Task: estimate the DFT (LDA) result for KNaN2Cl (space group C2/m) (remark: doubtful: it includes the strain energy of another functional's geometry).
Answer: energy of mixing from K2N2Cl and Na2N2Cl in the C2/m structure 13.65 meV/atom

Q: What does DFT-r2SCAN give for La₂SeO₅ (space group Aem2, No. 39) (under 2 GPa pressure)?
A: The volume is 16.3 Å³/atom.

Task: estimate the DFT (LDA) result for the Ti-Nb-Al compound TiNbAl₂ (space group Fm3̄m, No. 225) (lattice parameters set to TiNbRu₂ values) (remark: doubtful).
Answer: density of states within about 0.2 eV of the Fermi level 0.874 states/eV per atom

Q: What does DFT-PBEsol give for the Pd-Co compound PdCo₈ (space group I4/mmm, No. 139) ((001) in-plane biaxial strain of +3%)?
A: The volume is 11.2 Å³/atom.

Q: What does MS-PBEl give for Pb₃Zn₂S₅ (lead zinc sulfide) (space group R3m, No. 160) (remark: doubtful: it includes the strain energy of another functional's geometry)?
A: The formation energy is -0.48 eV/atom.

Q: What does DFT-PBEsol give for CaPbTi2O6 (space group Pmm2) (remark: doubtful: two programs disagree under PBEsol)?
A: The Poisson's ratio (Hill average) is 0.268 and the longitudinal speed of sound in a polycrystal is 4.646 km/s.

Q: What does DFT-PBEsol give for SrAg₂O₂ (strontium silver oxide) (space group P3̄m1, No. 164)?
A: The volume is 15.4 Å³/atom.

Task: estimate the DFT-r2SCAN result for ordered In₀.₄Ga₀.₆As₀.₈Sb₀.₂ (space group R3m, No. 160).
Answer: formation energy -0.32 eV/atom

Q: What does HISS give for A15 Mo3Sn (space group Pm-3n) (+1.6% biaxial strain in the (110) plane, other dimensions held)?
A: The theoretical band gap is 0.00 eV.

Q: What does BEEF-vdW give for the Sc-Cu-Ga compound Sc₂CuGa₃ (space group Pmm2, No. 25)?
A: The volume is 17.5 Å³/atom.

Task: estimate the DFT (LDA) result for Sc₂ZrSe₄ (scandium zirconium selenide) (space group Cmmm, No. 65) (remark: doubtful: it includes the strain energy of another functional's geometry).
Answer: formation energy -1.68 eV/atom

Task: estimate the DFT-r2SCAN result for Li₄Pd₄Ge (lithium palladium germanide) (space group I4/mmm, No. 139).
Answer: density of states within about 0.2 eV of the Fermi level 0.422 states/eV per atom